{"compound": "4H-SiC", "system": "Be(Si)–O(i) complex, 4H polytype, charge -1, spin 1/2, on the quasi-cubic site of Si, about Cs symmetry, nucleus: Si with 1 O at 1.67 Å and 3 C at 1.83 to 1.87 Å, 2.49 Å from the atom with the most spin", "method": "HSE06", "remark": "the isotropic part lacks core polarization", "weakest principal silicon-29 hyperfine coupling [MHz]": -45.2, "²⁹Si A-tensor principal component of second-largest magnitude [MHz]": -45.8, "²⁹Si principal hyperfine coupling constant of largest magnitude [MHz]": -52.2}